1. MnPt6Al (space group P4/mmm): r2SCAN meta-GGA 3d-projected electron count per Mn site in the occupied bands 5.5, normalized first moment of the occupied Mn 3d projected density of states about E_F -2.92 eV, 5d-projected electron count per Pt site in the occupied bands 9.0, normalized first moment of the occupied Pt 5d projected density of states about E_F -3.57 eV, 3p-projected electron count per Al site in the occupied bands 2.1, normalized first moment of the occupied Al 3p projected density of states about E_F -5.08 eV
2. LaZn2Ge2 (space group P4/nmm, No. 129): r2SCAN meta-GGA average QTAIM atomic volume of La 22.9 Å³, average QTAIM atomic volume of Zn 15.7 Å³, average QTAIM atomic volume of Ge 22.6 Å³
3. IrAuZn2 (space group P4/mmm, No. 123): r2SCAN meta-GGA absorption cross section per particle volume (C_abs/V) for a small sphere immersed in water, 400 to 700 nm 21 μm²/μm³, absorption cross section per particle volume (C_abs/V) for a small sphere immersed in water, 700 to 1350 nm 5.2 μm²/μm³
4. Y6CrSi2S14 (space group P1, No. 1): r2SCAN meta-GGA electron DOS mass m_de 2.8 m_0, conduction band effective density of states N_c at room temperature 1.2e+20 cm^-3, energy separation to the next conduction band of the same spin 0.03 eV, hole effective mass m_h* 14 m_0, m_dh* 8.6 m_0, effective density of states at the valence band edge at room temperature 6.3e+20 cm^-3